Computed values

La6Rh11PtGa3As9 (C222, No. 21) / r2SCAN+D3(BJ)-ATM / D(E) averaged from about 0.4 eV below to about 0.4 eV above EF 0.629 states/eV per atom
Nb3B2 (P4/mbm, No. 127), gold atom occupying a niobium lattice site (6-fold site), substitution level 1/18 / r²SCAN / D(E) averaged from about 0.4 eV below to about 0.4 eV above EF 0.354 states/eV per atom
HfNi2Si2 (I4/mmm, No. 139) / LDA / D(E) averaged from about 0.4 eV below to about 0.4 eV above EF 0.562 states/eV per atom
VIr2Te6 (C2/m, No. 12) / GGA-PBEsol / D(E) averaged from about 0.4 eV below to about 0.4 eV above EF 0.528 states/eV per atom / spin polarization near the Fermi level 26.42 % / highest spin moment of any atom 1.337 Bohr magnetons
Pb4SeS2 (C2/m) / LDA / D(E) averaged from about 0.4 eV below to about 0.4 eV above EF 0.342 states/eV per atom
VWTaC3 (P3m1, No. 156), titanium atom occupying a vanadium lattice site, substitution level 1/4 / GGA-PBEsol / D(E) averaged from about 0.4 eV below to about 0.4 eV above EF 0.432 states/eV per atom
ordered W0.2Mo0.8Ge2 (Fmmm, No. 69), silicon atom occupying a germanium lattice site (next to 5 Ge, 2 Mo and 3 W), substitution level 1/30 / GGA-PBEsol / D(E) averaged from about 0.4 eV below to about 0.4 eV above EF 0.257 states/eV per atom
Ir3Ni4 (I4/mmm) / HSEsol / D(E) averaged from about 0.4 eV below to about 0.4 eV above EF 0.763 states/eV per atom
ordered Hf0.25Ti1.75N (Imm2, No. 44), neutral vacant nitrogen site (site 2 of 3), 36-atom simulation cell / r2SCAN+SOC / D(E) averaged from about 0.4 eV below to about 0.4 eV above EF 0.528 states/eV per atom
WRuCu2 (P4/mmm, No. 123) / LDA / D(E) averaged from about 0.4 eV below to about 0.4 eV above EF 0.723 states/eV per atom
LaPd7 (Fm-3m) / r2SCAN+SOC / D(E) averaged from about 0.4 eV below to about 0.4 eV above EF 1.005 states/eV per atom
Ti2Pt2SSe7 (P3m1, No. 156), chlorine atom occupying a selenium lattice site (site 6 of 7), substitution level 1/21 / MS-B86bl / D(E) averaged from about 0.4 eV below to about 0.4 eV above EF 0.342 states/eV per atom
Ba2Pt4Ga3Sb (C222, No. 21) / AM05 / D(E) averaged from about 0.4 eV below to about 0.4 eV above EF 0.427 states/eV per atom
ordered Mg4.5Cd0.5Au3 (P1, No. 1), mid pair / r²SCAN (remark: doubtful) / D(E) averaged from about 0.4 eV below to about 0.4 eV above EF 0.308 states/eV per atom / pair interaction energy (negative = attractive) 0.095 eV
Y7Ni2TeSe (Imm2) / r2SCAN+rVV10 / D(E) averaged from about 0.4 eV below to about 0.4 eV above EF 0.832 states/eV per atom
SnSi6CGe6 (P1, No. 1), neutral vacant silicon site (site 3 of 6), 28-atom simulation cell / HISS / D(E) averaged from about 0.4 eV below to about 0.4 eV above EF 0.135 states/eV per atom